DFT-r2SCAN gives PtCu7Zn4 (P-1) an ωp of 6.94 eV, a √⟨v_F²⟩ of 8.72 ×10⁵ m/s, a ρλ of 9.33 ×10⁻¹⁶ Ω m², a lowest Drude plasma frequency of 6.48 eV, a maximum plasma energy ħω_p of 7.39 eV and a ρλ along the most favorable axis of 8.46 ×10⁻¹⁶ Ω m². DFT-r2SCAN gives Sc6Sb2As3Te (C2/m, monoclinic) an ωp of 3.02 eV, a √⟨v_F²⟩ of 5.80 ×10⁵ m/s, a ρλ of 32.0 ×10⁻¹⁶ Ω m², a lowest Drude plasma frequency of 2.73 eV, a maximum plasma energy ħω_p of 3.23 eV and a ρλ along the most favorable axis of 28.1 ×10⁻¹⁶ Ω m². DFT-r2SCAN predicts that Ti6C4Bi (Cmcm, orthorhombic) has an ωp of 2.59 eV, a √⟨v_F²⟩ of 3.29 ×10⁵ m/s, a ρλ of 25.5 ×10⁻¹⁶ Ω m², a lowest Drude plasma frequency of 2.01 eV, a maximum plasma energy ħω_p of 3.30 eV and a ρλ along the most favorable axis of 15.7 ×10⁻¹⁶ Ω m². DFT-r2SCAN gives SrY3V4O16 (P-4m2) an ωp of 0.82 eV, a √⟨v_F²⟩ of 1.04 ×10⁵ m/s, a ρλ of 79.9 ×10⁻¹⁶ Ω m², a lowest Drude plasma frequency of 0.66 eV, a maximum plasma energy ħω_p of 0.90 eV and a ρλ along the most favorable axis of 70.8 ×10⁻¹⁶ Ω m². DFT-r2SCAN predicts that CaMnRhGe2 (I-4m2) has an ωp of 2.61 eV, a √⟨v_F²⟩ of 3.21 ×10⁵ m/s, a ρλ of 24.6 ×10⁻¹⁶ Ω m², a lowest Drude plasma frequency of 2.19 eV, a maximum plasma energy ħω_p of 2.80 eV and a ρλ along the most favorable axis of 21.2 ×10⁻¹⁶ Ω m². DFT-r2SCAN predicts that AgGaAl2 (P4/mmm, tetragonal) has an ωp of 9.51 eV, a √⟨v_F²⟩ of 13.8 ×10⁵ m/s, a ρλ of 7.93 ×10⁻¹⁶ Ω m², a lowest Drude plasma frequency of 8.15 eV, a maximum plasma energy ħω_p of 10.12 eV and a ρλ along the most favorable axis of 7.14 ×10⁻¹⁶ Ω m². DFT-r2SCAN gives Sn2AsP (R-3m) an ωp of 8.46 eV, a √⟨v_F²⟩ of 14.2 ×10⁵ m/s, a ρλ of 9.88 ×10⁻¹⁶ Ω m², a lowest Drude plasma frequency of 8.39 eV, a maximum plasma energy ħω_p of 8.49 eV and a ρλ along the most favorable axis of 9.85 ×10⁻¹⁶ Ω m². DFT-r2SCAN predicts that ZrCrB (P4/nmm, tetragonal) has an ωp of 4.20 eV, a √⟨v_F²⟩ of 3.81 ×10⁵ m/s, a ρλ of 12.1 ×10⁻¹⁶ Ω m², a lowest Drude plasma frequency of 2.85 eV, a maximum plasma energy ħω_p of 4.73 eV and a ρλ along the most favorable axis of 9.43 ×10⁻¹⁶ Ω m². r²SCAN+U+rVV10 gives KCrBrCl2 (P4/mmm) an ωp of 2.35 eV, a √⟨v_F²⟩ of 5.68 ×10⁵ m/s, a ρλ of 52.9 ×10⁻¹⁶ Ω m², a lowest Drude plasma frequency of 2.32 eV, a maximum plasma energy ħω_p of 2.41 eV and a ρλ along the most favorable axis of 51.9 ×10⁻¹⁶ Ω m². DFT-r2SCAN gives HfZrMoRh (P4mm, tetragonal) an ωp of 4.38 eV, a √⟨v_F²⟩ of 4.00 ×10⁵ m/s, a ρλ of 11.8 ×10⁻¹⁶ Ω m², a lowest Drude plasma frequency of 4.10 eV, a maximum plasma energy ħω_p of 4.52 eV and a ρλ along the most favorable axis of 10.9 ×10⁻¹⁶ Ω m². DFT-r2SCAN predicts that Pt3Cu4 (R3, rhombohedral) has an ωp of 4.28 eV, a √⟨v_F²⟩ of 4.25 ×10⁵ m/s, a ρλ of 12.1 ×10⁻¹⁶ Ω m², a lowest Drude plasma frequency of 4.27 eV, a maximum plasma energy ħω_p of 4.30 eV and a ρλ along the most favorable axis of 11.5 ×10⁻¹⁶ Ω m². DFT-r2SCAN gives CaZnSn (Pnma, orthorhombic) an ωp of 2.41 eV, a √⟨v_F²⟩ of 5.55 ×10⁵ m/s, a ρλ of 50.2 ×10⁻¹⁶ Ω m², a lowest Drude plasma frequency of 2.04 eV, a maximum plasma energy ħω_p of 2.73 eV and a ρλ along the most favorable axis of 41.2 ×10⁻¹⁶ Ω m². DFT-r2SCAN predicts that TaCoIr (P63/mmc, hexagonal) has an ωp of 3.25 eV, a √⟨v_F²⟩ of 3.12 ×10⁵ m/s, a ρλ of 17.6 ×10⁻¹⁶ Ω m², a lowest Drude plasma frequency of 2.73 eV, a maximum plasma energy ħω_p of 4.10 eV and a ρλ along the most favorable axis of 11.4 ×10⁻¹⁶ Ω m². r²SCAN+rVV10 predicts that Y6IrTe2 (P-62m, hexagonal) has an ωp of 1.80 eV, a √⟨v_F²⟩ of 2.12 ×10⁵ m/s, a ρλ of 35.6 ×10⁻¹⁶ Ω m², a lowest Drude plasma frequency of 1.38 eV, a maximum plasma energy ħω_p of 2.44 eV and a ρλ along the most favorable axis of 20.5 ×10⁻¹⁶ Ω m². DFT-r2SCAN gives Hf5AlSn2 (I4/mcm, tetragonal) an ωp of 2.33 eV, a √⟨v_F²⟩ of 2.26 ×10⁵ m/s, a ρλ of 23.3 ×10⁻¹⁶ Ω m², a lowest Drude plasma frequency of 1.86 eV, a maximum plasma energy ħω_p of 3.06 eV and a ρλ along the most favorable axis of 14.8 ×10⁻¹⁶ Ω m². DFT-r2SCAN gives Zr2Ge (Pnma, orthorhombic) an ωp of 2.71 eV, a √⟨v_F²⟩ of 2.85 ×10⁵ m/s, a ρλ of 20.9 ×10⁻¹⁶ Ω m², a lowest Drude plasma frequency of 2.09 eV, a maximum plasma energy ħω_p of 3.36 eV and a ρλ along the most favorable axis of 13.8 ×10⁻¹⁶ Ω m². DFT-r2SCAN gives Y2Cu4P5 (I4/mmm, tetragonal) an ωp of 3.95 eV, a √⟨v_F²⟩ of 6.26 ×10⁵ m/s, a ρλ of 22.0 ×10⁻¹⁶ Ω m², a lowest Drude plasma frequency of 1.23 eV, a maximum plasma energy ħω_p of 4.76 eV and a ρλ along the most favorable axis of 15.4 ×10⁻¹⁶ Ω m². DFT-r2SCAN gives ScHf2Co (Pnma) an ωp of 1.69 eV, a √⟨v_F²⟩ of 1.64 ×10⁵ m/s, a ρλ of 31.2 ×10⁻¹⁶ Ω m², a lowest Drude plasma frequency of 1.56 eV, a maximum plasma energy ħω_p of 1.78 eV and a ρλ along the most favorable axis of 29.9 ×10⁻¹⁶ Ω m². DFT-r2SCAN gives Y3Co7B2 (R-3m, rhombohedral) an ωp of 1.57 eV, a √⟨v_F²⟩ of 2.08 ×10⁵ m/s, a ρλ of 45.0 ×10⁻¹⁶ Ω m², a lowest Drude plasma frequency of 1.43 eV, a maximum plasma energy ħω_p of 1.82 eV and a ρλ along the most favorable axis of 35.9 ×10⁻¹⁶ Ω m². r²SCAN+rVV10 predicts that K4CaCe3S8 (R-3m, rhombohedral) has an ωp of 0.12 eV, a √⟨v_F²⟩ of 0.10 ×10⁵ m/s, a ρλ of 488 ×10⁻¹⁶ Ω m², a lowest Drude plasma frequency of 0.02 eV, a maximum plasma energy ħω_p of 0.14 eV and a ρλ along the most favorable axis of 335 ×10⁻¹⁶ Ω m². DFT-r2SCAN gives Zr4TiAg (P4/mmm, tetragonal) an ωp of 3.00 eV, a √⟨v_F²⟩ of 2.71 ×10⁵ m/s, a ρλ of 16.3 ×10⁻¹⁶ Ω m², a lowest Drude plasma frequency of 2.96 eV, a maximum plasma energy ħω_p of 3.09 eV and a ρλ along the most favorable axis of 16.2 ×10⁻¹⁶ Ω m². DFT-r2SCAN predicts that Zr5Au4Al (P4/mmm, tetragonal) has an ωp of 5.04 eV, a √⟨v_F²⟩ of 4.51 ×10⁵ m/s, a ρλ of 9.77 ×10⁻¹⁶ Ω m², a lowest Drude plasma frequency of 3.40 eV, a maximum plasma energy ħω_p of 5.68 eV and a ρλ along the most favorable axis of 7.67 ×10⁻¹⁶ Ω m². DFT-r2SCAN gives Ca2Zn4InGa3 (P-4m2, tetragonal) an ωp of 6.01 eV, a √⟨v_F²⟩ of 9.14 ×10⁵ m/s, a ρλ of 12.9 ×10⁻¹⁶ Ω m², a lowest Drude plasma frequency of 5.47 eV, a maximum plasma energy ħω_p of 6.27 eV and a ρλ along the most favorable axis of 11.7 ×10⁻¹⁶ Ω m². r²SCAN+rVV10 gives gadolinium polonide (GdPo) (P-6m2, hexagonal) an ωp of 1.42 eV, a √⟨v_F²⟩ of 4.48 ×10⁵ m/s, a ρλ of 116 ×10⁻¹⁶ Ω m², a lowest Drude plasma frequency of 1.31 eV, a maximum plasma energy ħω_p of 1.62 eV and a ρλ along the most favorable axis of 93.2 ×10⁻¹⁶ Ω m².